According to PBEsol on r2SCAN+rVV10 geometries, anatase-type TiO2 with Ti-site co-doping by 3 Ta and 1 Li per 16 formula units (stress-free Pmm2 phase, lowest-energy configuration sampled, parent anatase axes ordered a ≤ b) (remark: this method missed its lab check) has an electronic contribution to the permittivity along a of 6.35, a high-frequency relative permittivity ε∞ in the b direction of 6.28 and an ε∞ along c of 5.75.

At the PBEsol on r2SCAN+rVV10 geometries level, RP Ca5Sn4O13 (zero-stress Cmc2_1 structure, axes as in the ideal tetragonal RP cell, a ≤ b) (remark: this method missed its lab check) shows an electronic contribution to the permittivity along a of 4.23, a high-frequency relative permittivity ε∞ in the b direction of 4.23 and an ε∞ along c of 4.17.

According to PBEsol on r2SCAN+rVV10 geometries, (Na, Nb) co-substituted perovskite BaTiO3 (4 Na on Ba sites and 4 Nb on Ti sites per 8 formula units) (unstressed Cc phase, one quasi-random configuration, a ≤ b ≤ c in the pseudocubic frame) (remark: this method missed its lab check) has an electronic contribution to the permittivity along a of 5.83, a high-frequency relative permittivity ε∞ in the b direction of 5.60 and an ε∞ along c of 5.60.

According to PBEsol on r2SCAN+rVV10 geometries, rutile TiO2 with 1 In for Ti and 1 interstitial Li in 16 formula units (lowest arrangement found, stress-free, space group P1, the ideal rutile cell's axes a ≤ b) (remark: this method missed its lab check; the rutile cell can't hold a distortion that may lower it) has an electronic contribution to the permittivity along a of 6.74, a high-frequency relative permittivity ε∞ in the b direction of 6.80 and an ε∞ along c of 8.06.

According to DFT-LDA, Ruddlesden-Popper Sr5Ti4O13 with 1 La and 1 Na substituting for Sr per 2 formula units (lowest-energy configuration found, zero stress, SG C2, ideal RP-cell axes a ≤ b) (remark: the same calculation in PBEsol on the r2SCAN+rVV10 structure missed its lab check; its symmetry isn't settled) has an electronic contribution to the permittivity along a of 5.78, a high-frequency relative permittivity ε∞ in the b direction of 5.78 and an ε∞ along c of 5.37.

At the DFT (PBEsol) level, Sr5Ti4O13:Pb (Ruddlesden-Popper structure, 4 Pb in place of Sr per 2 f.u.) (lowest-energy arrangement found, stress-free, in P-1, axes from the undistorted RP structure with a ≤ b) (remark: the same calculation in PBEsol on the r2SCAN+rVV10 structure missed its lab check) shows an electronic contribution to the permittivity along a of 6.75, a high-frequency relative permittivity ε∞ in the b direction of 6.26 and an ε∞ along c of 6.61.

At the DFT-LDA level, Zn-substituted perovskite BaTiO3 (1 Zn on Ba sites per 8 formula units) (fully relaxed, P4mm, pseudocubic setting, a ≤ b ≤ c) (remark: the same calculation in PBEsol on the r2SCAN+rVV10 structure missed its lab check) shows an electronic contribution to the permittivity along a of 6.25, a high-frequency relative permittivity ε∞ in the b direction of 6.25 and an ε∞ along c of 5.64.

According to DFT-LDA, perovskite SrZrO3 with 2 interstitial H and 1 Sr vacancy in 8 formula units (lowest arrangement found, stress-free, space group Pm, pseudocubic axes a ≤ b ≤ c) (remark: the same calculation in PBEsol on the r2SCAN+rVV10 structure missed its lab check) has an electronic contribution to the permittivity along a of 4.59, a high-frequency relative permittivity ε∞ in the b direction of 4.59 and an ε∞ along c of 4.39.

According to DFT-LDA, a BaTiO3–BaSnO3 perovskite superlattice with (110) orientation (3 and 1 cation planes in turn, stress-free, space group Pmm2, pseudocubic axes a ≤ b) (remark: the same calculation in PBEsol on the r2SCAN+rVV10 structure missed its lab check) has an electronic contribution to the permittivity along a of 5.79, a high-frequency relative permittivity ε∞ in the b direction of 5.79 and an ε∞ along c of 5.43.

At the DFT (PBEsol) level, a rutile cell of 16 TiO2 formula units in which 2 Y and 1 Mo occupy Ti sites (minimum-energy configuration among those examined, no residual stress, sp. gr. P1, rutile parent-cell axes (a ≤ b)) (remark: the same calculation in PBEsol on the r2SCAN+rVV10 structure missed its lab check; the rutile cell is partly reconstructed; the rutile cell can't hold a distortion that may lower it) shows an electronic contribution to the permittivity along a of 6.61, a high-frequency relative permittivity ε∞ in the b direction of 6.59 and an ε∞ along c of 7.51.

At the DFT-LDA level, a TiO2/GeO2 superlattice (rutile phase, (101) stacking) (stacking: 1/3 cation planes, applied stress: none, space group: P21/c, reference axes: ideal rutile cell) (remark: the same calculation in PBEsol on the r2SCAN+rVV10 structure missed its lab check) shows an electronic contribution to the permittivity along a of 5.04, a high-frequency relative permittivity ε∞ in the b direction of 5.06 and an ε∞ along c of 5.45.

According to DFT (PBEsol), perovskite BaZrO3 with 1 Y for Zr and 1 F for O in 8 formula units (lowest arrangement found, stress-free, space group Cm, pseudocubic axes a ≤ b ≤ c) (remark: the same calculation in PBEsol on the r2SCAN+rVV10 structure missed its lab check) has an electronic contribution to the permittivity along a of 4.70, a high-frequency relative permittivity ε∞ in the b direction of 4.80 and an ε∞ along c of 4.80.